Crystal  Space group  System  Functional  Remark  Result
L12 NbIr<sub>3</sub>  -  -  r2SCAN+D3(BJ)-ATM+SOC  -  mean density of states in a window of roughly ±0.4 eV centred on E<sub>F</sub> 0.394 states/eV per atom
Pd<sub>5</sub>Se(0 1 0) surface  C2/m  d<sub>slab</sub> = 4.3 Å  vdW-DF2  -  work function 5.28 eV
β-Y<sub>2</sub>Si<sub>2</sub>O<sub>7</sub>  C2/m  tungsten at the yttrium position, on 1 of 6 sublattice sites  WC  -  total spin magnetic moment of the cell 3 Bohr magnetons; largest local spin magnetic moment μ<sub>spin</sub> 1.398 Bohr magnetons
BaAg<sub>12</sub>  C2/m  neutral silver self-interstitial, 26-atom supercell, Ba-rich conditions  r2SCAN+SOC  doubtful: it includes the strain energy of another functional's geometry  defect formation enthalpy ΔH<sub>f</sub> 1.03 eV
Cs<sub>2</sub>BaCdAs<sub>2</sub>  P-4m2  -  DFT-r2SCAN  -  volume 38.3 Å3/atom
Fe<sub>4</sub>CoNi<sub>7</sub>  P-1  -  PBEsol+DMFT  -  max. long-lived d moment (PM state) 2.289 Bohr magnetons; largest instantaneous d-shell moment m<sub>inst</sub> 2.611 Bohr magnetons
Si8CGe7  Cm  neutral Si vacancy (site 5 of 6), 32-atom cell, from the pure elements  vdW-DF3-opt2  doubtful: it includes the strain energy of another functional's geometry  defect formation enthalpy ΔH<sub>f</sub> 2.02 eV
Sc<sub>3</sub>S<sub>2</sub>(11-20) surface  R-3m  d<sub>slab</sub> = 7.1 Å  DFT-PBEsol  -  mean density of states in a window of roughly ±0.2 eV centred on E<sub>F</sub> 0.933 states/eV per atom
C15 HfFe2  Fd-3m  Ta substituting for Hf, 25% Ta  DFT-PBEsol  -  mean density of states in a window of roughly ±0.4 eV centred on E<sub>F</sub> 0.975 states/eV per atom; spin polarization near the Fermi level -17.16 %; total spin magnetic moment of the cell 12.21 Bohr magnetons; largest local spin magnetic moment μ<sub>spin</sub> 1.729 Bohr magnetons
La<sub>2</sub>CrO<sub>6</sub>  C2/c  fluorine at the oxygen position (site 3 of 3), on 1 of 24 sublattice sites  DFT-HSE06  -  unit cell dimension a 14.33 angstrom; cell parameter along the b axis 4.419 angstrom; c-axis length 8.455 angstrom; average distance from the dopant site to its 5 nearest neighbors 2.585 angstrom; relative variation of the volume per atom -0.390 %
In<sub>2</sub>BiSe<sub>3</sub>S  C2/m  -  SevenNet-0 (machine-learned potential)  -  bulk modulus B<sub>0</sub> 45 GPa
Sr<sub>2</sub>Pt<sub>4</sub>Zn<sub>3</sub>In  P-4m2  tin at the indium position, on 1 of 4 sublattice sites  DFT-r2SCAN  -  energy of substitution -0.02 eV
CoNiCu<sub>2</sub>(11-20) surface  P-6m2  d<sub>slab</sub> = 6.2 Å  DFT-HSE06  doubtful: it includes the strain energy of another functional's geometry  E<sub>surf</sub> 1.42 J m⁻²
SrCa<sub>2</sub>Au<sub>3</sub>  P4/mmm  -  MS1  -  mean density of states in a window of roughly ±0.2 eV centred on E<sub>F</sub> 0.650 states/eV per atom
MgAg<sub>2</sub>GeS<sub>4</sub>(1 0 0) surface  I-4  d<sub>slab</sub> = 14.1 Å  HISS  -  theoretical minimum direct band gap 2.910 eV
SrCa<sub>2</sub>Te<sub>3</sub>(0 0 1) surface  Immm  d<sub>slab</sub> = 20.4 Å  DFT-HSE06  -  theoretical bandgap 2.04 eV
La<sub>2</sub>AuGe  Fm-3m  -  WC  doubtful: it includes the strain energy of another functional's geometry  formation enthalpy -0.71 eV atom⁻¹
SrCaAuAl  Amm2  -  DFT (LDA)  -  mean density of states in a window of roughly ±0.2 eV centred on E<sub>F</sub> 0.848 states/eV per atom; average v<sub>F</sub> 4.063 10⁵ m/s
RbLuO2  P63/mmc  (11-20) surface, 5.1 Å film  DFT-PBEsol  -  electron affinity 1.41 eV
Ag<sub>2</sub>CuAlSe<sub>4</sub>  I-4  neutral selenium antisite on the silver site (site 1 of 2), calculated in a cell of 32 atoms  SOGGA  -  mean density of states in a window of roughly ±0.4 eV centred on E<sub>F</sub> 0.553 states/eV per atom
MgPt<sub>8</sub>  I4/mmm  -  PET-OMAD-S (machine-learned potential)  -  single-crystal elastic constant C44 100.3 GPa; isotropic Poisson ratio (VRH) 0.352; longitudinal sound velocity v<sub>l</sub> (polycrystalline) 4.210 km s⁻¹; S-wave velocity of the polycrystalline material 2.012 km s⁻¹; Debye temperature Θ<sub>D</sub> from the average sound velocity 273.4 K
Zr<sub>2</sub>Ni<sub>2</sub>GeSb  Fdd2  -  DFT-r2SCAN  -  unit cell dimension a 8.478 angstrom; cell parameter along the b axis 8.482 angstrom; c-axis length 11.95 angstrom
Sc<sub>3</sub>WHf<sub>3</sub>N<sub>8</sub>  R-3m  -  DFT-r2SCAN  -  formation enthalpy -1.83 eV atom⁻¹
BaAgVTe<sub>3</sub>(1 0 0) surface  P2<sub>1</sub>/m  d<sub>slab</sub> = 7.8 Å  DFT-HSE06  -  electron affinity 3.98 eV
Ba<sub>2</sub>Pt<sub>3</sub>  C2/c  neutral platinum self-interstitial, 30-atom supercell, Ba-rich conditions  DFT-PBEsol  -  defect formation enthalpy ΔH<sub>f</sub> 2.66 eV
HfSnPtSe<sub>6</sub>  Cm  2D sheet, 1-layer  r2SCAN+D3(BJ)  -  cleaving energy 0.35 J m⁻²
NiCuSb<sub>2</sub>(10-10) surface  P-3m1  d<sub>slab</sub> = 14.0 Å  DFT-PBEsol  -  work function 4.53 eV
AlMg<sub>2</sub>SbO<sub>6</sub>  R3  -  DFT-HSE06  -  theoretical bandgap 5.22 eV
VHf<sub>3</sub>NbC<sub>5</sub>  -  (010) surface slab, slab thickness of about 9 Å, indexed in the ordered cell, Nb atoms nearest the surface replaced with W  WC  -  mean density of states in a window of roughly ±0.2 eV centred on E<sub>F</sub> 0.284 states/eV per atom
In<sub>3</sub>SbS<sub>6</sub>(0 1 0) surface  P2<sub>1</sub>/m  d<sub>slab</sub> = 7.7 Å  MACE-MPA-0 (machine-learned potential)  -  E<sub>surf</sub> 0.23 J m⁻²
GeO  Pca2<sub>1</sub>  -  DFT-HSE06  -  theoretical minimum direct band gap 2.796 eV; hole effective mass (harmonic mean over directions) 0.917 m_e
Ta<sub>2</sub>AlC  R3m  -  DFT-r2SCAN  -  formation enthalpy -0.61 eV atom⁻¹